{"formula": "Ba2ZnAl4Si3", "sg": "P-4m2", "xc": "DFT (r2SCAN)", "free-carrier plasma frequency [eV]": 4.49, "Fermi-surface rms average of v_F [×10⁵ m/s]": 8.31, "bulk resistivity × electron mean free path [×10⁻¹⁶ Ω m²]": 22.2, "smallest principal plasma frequency [eV]": 1.19, "largest principal value of ω_p [eV]": 5.43, "resistivity scaling figure of merit ρλ for the best axis [×10⁻¹⁶ Ω m²]": 15.4}
{"formula": "Ca2CoIr2", "sg": "Immm", "xc": "DFT (r2SCAN)", "mean Bader atomic volume of calcium [Å³]": 13.6, "mean Bader atomic volume of cobalt [Å³]": 17.8, "mean Bader atomic volume of iridium [Å³]": 27.4}
{"formula": "Li4Se8ThU3", "sg": "R-3m", "xc": "DFT (r2SCAN)", "atomic volume [Å3/atom]": 24}
{"formula": "Sr2Ir4Ge3Sb", "sg": "P-4m2", "xc": "DFT (r2SCAN)", "elastic stiffness constant C11 [GPa]": 183, "elastic stiffness constant C12 [GPa]": 111, "elastic stiffness constant C13 [GPa]": 105, "elastic stiffness constant C33 [GPa]": 191, "elastic stiffness constant C44 [GPa]": 56.0, "elastic stiffness constant C66 [GPa]": 53.8}
{"formula": "O8S2Ti", "sg": "R3", "xc": "r2SCAN+SOC", "SOC-induced valence-band spin splitting [meV]": 2, "conduction-band spin splitting [meV]": 0.00}
{"formula": "F4LiNp", "sg": "C2/c", "xc": "r2SCAN+U", "largest local spin moment inside an integration sphere [μ_B]": 3.50}
{"formula": "Al2CaPd4Y", "sg": "P-6m2", "xc": "DFT (r2SCAN)", "average net Bader charge per Ca atom [e]": 1.40, "average net Bader charge per Y atom [e]": 1.78, "average net Bader charge per Pd atom [e]": -1.53, "average net Bader charge per Al atom [e]": 1.48}
{"formula": "Rb3ErNb2O8", "sg": "P-3m1", "xc": "r2SCAN shifted to the HSE06 gap", "ordinary-ray index of refraction at a wavelength of 589 nm": 1.79, "refractive index for 589 nm light polarised parallel to the c-axis": 1.85}
{"formula": "BaCaN3Re", "sg": "P6_3/mmc", "xc": "DFT (r2SCAN)", "theoretical min. direct gap (incl. SOC) [eV]": 2.67}
{"formula": "Mg3Rh13", "sg": "Amm2", "xc": "DFT (r2SCAN)", "J_s [T]": 0.23, "spin polarisation at the Fermi level [%]": 0.0}
{"formula": "C3Lu4S3Sc2", "sg": "C2/c", "xc": "r2SCAN shifted to the HSE06 gap", "a-axis refractive index at 589 nm": 3.28, "refractive index n_b at 589 nm": 3.29, "refractive index at 589 nm normal to the ab plane": 3.64}
{"formula": "SrGeOSe2", "sg": "P212121", "xc": "DFT (r2SCAN)", "m*_h,a [m0]": 0.68, "m_h* along b [m0]": 2.9, "c-axis hole effective mass [m0]": 2.9}
{"formula": "K3LiU3S8", "sg": "R-3m", "xc": "r2SCAN+rVV10 shifted to the HSE06 gap", "long-wavelength limit of the optical refractive index n_∞": 2.29, "optical permittivity ε_opt": 5.26, "refractive index n (λ = 589 nm)": 2.69, "long-wavelength Δn": 0.425, "Δn(589 nm)": 0.884, "direct absorption onset at α = 1 μm⁻¹ [eV]": 2.38}
{"formula": "Ag3CrS4", "sg": "I-42m", "xc": "DFT (r2SCAN)", "ΔH_f [eV/atom]": -0.3}
{"formula": "ErMn2Si2", "sg": "I4/mmm", "xc": "DFT (r2SCAN)", "unscreened free-electron (Drude) plasma energy [eV]": 3.37, "lowest bare plasma energy over all polarisations [eV]": 3.23, "lowest plasmon frequency [eV]": 17.40, "α_s (opaque sample) [%]": 48, "visible light transmittance of a 10 nm film [%]": 28, "width of the hyperbolic region [eV]": 0.00}
{"formula": "CsF6FeGa", "sg": "C2", "xc": "hybrid DFT (HSE06)", "theoretical minimum vertical gap between the valence and conduction bands [eV]": 3.81}
{"formula": "Ba4La3SrTe8", "sg": "R-3m", "xc": "r2SCAN+rVV10", "interband contribution to ε_2 at 0.5 eV": 4.1, "interband contribution to ε_2 at 0.75 eV": 1.3, "interband contribution to ε_2 at 1 eV": 0.71, "interband contribution to ε_2 at 1.25 eV": 1.5, "interband contribution to ε_2 at 1.5 eV": 1.5, "interband contribution to ε_2 at 2 eV": 0.72}
{"formula": "HfP2Ti", "sg": "P6_3mc", "xc": "DFT (r2SCAN)", "zz component of the Hf electric-field-gradient tensor in its principal axis system [×10²¹ V/m²]": -7.49, "η of the EFG at Hf": 0.00, "magnitude of the Hf quadrupole coupling constant [MHz]": 610, "highest Hf NQR frequency [MHz]": 131, "zz component of the Ti electric-field-gradient tensor in its principal axis system [×10²¹ V/m²]": -1.99, "η of the EFG at Ti": 0.00}
{"formula": "Cl10Cs3ORe2", "sg": "I4/mmm", "xc": "r2SCAN+rVV10", "electron effective mass along [001] [m0]": 20}
{"formula": "Sc3Au2In3", "sg": "P-62m", "xc": "DFT (r2SCAN)", "density of states at the Fermi level with spin-orbit coupling [per eV per atom]": 0.50}
{"formula": "CeCsI8Rb2", "sg": "P2/m", "xc": "r2SCAN+rVV10", "atomic volume [Å3/atom]": 44}
{"formula": "FePO4", "sg": "I-4", "xc": "r2SCAN+U", "conduction-band effective mass [m0]": 16.00}
{"formula": "Al8GeRh2", "sg": "C2/m", "xc": "DFT (r2SCAN)", "elastic stiffness constant C11 [GPa]": 223, "elastic stiffness constant C12 [GPa]": 90.5, "elastic stiffness constant C13 [GPa]": 69.6, "elastic stiffness constant C22 [GPa]": 154, "elastic stiffness constant C23 [GPa]": 83.6, "elastic stiffness constant C33 [GPa]": 251}
{"formula": "N4YZr3", "sg": "Cmmm", "xc": "DFT (r2SCAN)", "Y-4d N(E_F) per eV per Y atom": 0.26, "Zr-4d N(E_F) per eV per Zr atom": 0.52, "N-2p N(E_F) per eV per N atom": 0.096}